First-principles data

* Al$_{4}$Cu$_{2}$Ti [R3m, #160]: HSE06 hybrid DFT (remark: doubtful: it includes the strain energy of another functional's geometry) formation energy -0.09 eV per atom
* SnGeO$_{3}$ [P2$_{1}$/c, #14], substitutional antimony on the germanium site, 1 out of 8: HLE16 (remark: doubtful) net spin moment of the cell 0.996 μB
* CuPdTiHf [P4mm, #99]: MGGAC density of states within about 0.2 eV of the Fermi level 0.522 states/eV per atom
* Sn$_{2}$CuS$_{4}$ [Fd$\bar{3}$m, #227], neutral sulfur-on-copper antisite defect, 28 atoms per supercell: r2SCAN meta-GGA density of states within about 0.4 eV of the Fermi level 0.235 states/eV per atom